Within DFT-PBE, a (100)-oriented surface of PbSnSe2 (space group P4/nmm) (4.3 Å film) is found to have a mean distance to the nearest neighbour of 2.813 Å, a distance between the film's outermost nuclei of 2.023 Å and a shortest distance between two atoms of 2.788 Å.

A (0001)-oriented surface of 4H-Au (space group P6_3/mmc) (12.0 Å film) was studied in DFT-PBEsol, where its mean distance to the nearest neighbour equals 2.866 Å, its distance between the film's outermost nuclei equals 9.565 Å and its shortest distance between two atoms equals 2.866 Å.

A (001)-oriented surface of LiScO2 (space group P4_12_12) (9.9 Å film) was studied in DFT-r2SCAN, where its mean distance to the nearest neighbour equals 1.929 Å, its distance between the film's outermost nuclei equals 8.317 Å and its shortest distance between two atoms equals 1.851 Å.

Within DFT-PBEsol, a (11-20)-oriented surface of In2GaP3 (space group P3m1) (4.1 Å film) is found to have a mean distance to the nearest neighbour of 2.390 Å, a distance between the film's outermost nuclei of 2.655 Å and a shortest distance between two atoms of 2.287 Å.

A (11-20)-oriented surface of InGaNAs (space group R3m) (5.7 Å film) was studied in DFT-PBE, where its mean distance to the nearest neighbour equals 2.103 Å, its distance between the film's outermost nuclei equals 4.626 Å and its shortest distance between two atoms equals 1.863 Å.

Within DFT-PBEsol, a (001)-oriented surface of NiSi (space group Pmmn) (14.0 Å film) is found to have a mean distance to the nearest neighbour of 2.326 Å, a distance between the film's outermost nuclei of 12.54 Å and a shortest distance between two atoms of 2.318 Å.

Within DFT-PBE, the (11-20) surface of Cd5SSe4 (space group R3m) (4.3 Å film) is found to have a mean distance to the nearest neighbour of 2.570 Å, a distance between the film's outermost nuclei of 2.677 Å and a shortest distance between two atoms of 2.483 Å.

A (010)-oriented surface of CSi7 (space group Cm) (7.3 Å film) was studied in DFT-PBEsol, where its mean distance to the nearest neighbour equals 2.094 Å, its distance between the film's outermost nuclei equals 6.655 Å and its shortest distance between two atoms equals 1.805 Å.

A free-standing 2D crystal of ordered Bi2S1.5Te1.5 (space group Cm) (2 layers) was studied in PBE+D3(BJ), where its mean distance to the nearest neighbour equals 2.912 Å, its height between the outermost atoms equals 17.04 Å and its mean spacing of the layers equals 9.722 Å.

A (001)-oriented surface of K2PdF4 (space group I4/mmm) (12.8 Å film) was studied in DFT-PBEsol, where its mean distance to the nearest neighbour equals 2.258 Å, its distance between the film's outermost nuclei equals 10.53 Å and its shortest distance between two atoms equals 2.053 Å.

Within DFT-r2SCAN, a (001)-oriented surface of NaSb (space group P2_1/c) (16.4 Å film) is found to have a mean distance to the nearest neighbour of 3.038 Å, a distance between the film's outermost nuclei of 15.19 Å and a shortest distance between two atoms of 2.858 Å.

A free-standing 2D crystal of AlCl3 (space group C2/m) (5 layers) was studied in PBE+D3(BJ), where its mean distance to the nearest neighbour equals 2.330 Å, its height between the outermost atoms equals 26.16 Å and its mean spacing of the layers equals 5.871 Å.

A (110)-oriented surface of B2 KI (12.3 Å film) was studied in DFT-PBE, where its mean distance to the nearest neighbour equals 3.694 Å, its distance between the film's outermost nuclei equals 9.285 Å and its shortest distance between two atoms equals 3.651 Å.

A (100)-oriented surface of TiVO4 (space group I-4m2) (7.5 Å film) was studied in DFT-PBE, where its mean distance to the nearest neighbour equals 1.831 Å, its distance between the film's outermost nuclei equals 6.091 Å and its shortest distance between two atoms equals 1.737 Å.

The (11-20) surface of GaAlAs2 (space group P3m1) (6.0 Å film) was studied in DFT-PBEsol, where its mean distance to the nearest neighbour equals 2.442 Å, its distance between the film's outermost nuclei equals 4.464 Å and its shortest distance between two atoms equals 2.413 Å.

A (001)-oriented surface of ordered Sn0.5Ge0.5O2 (space group P2_1/c) (9.9 Å film) was studied in DFT-PBE, where its mean distance to the nearest neighbour equals 1.903 Å, its distance between the film's outermost nuclei equals 9.512 Å and its shortest distance between two atoms equals 1.809 Å.